## γ-VH2 (space group Fm-3m)
PBEsol+DMFT results
largest screened d-shell local moment in the paramagnetic phase: 0.352 μ_B
largest equal-time local magnetic moment of any d shell: 1.918 μ_B

## TaPd2 (0 1 0) (space group Immm), t_film = 5.8 Å
r²SCAN results
mean nearest-neighbour (NN) spacing: 2.741 Å
slab thickness d between the centres of the outermost atoms: 3.806 Å
smallest interatomic separation: 2.702 Å

## Au2GaTe3 (space group Cc)
mBEEF results
density of states N(E) averaged over approximately EF ± 0.4 eV: 0.375 states/eV per atom

## PdSiGe2P2 (space group P1)
BEEF-vdW results
density of states N(E) averaged over approximately EF ± 0.4 eV: 0.169 states/eV per atom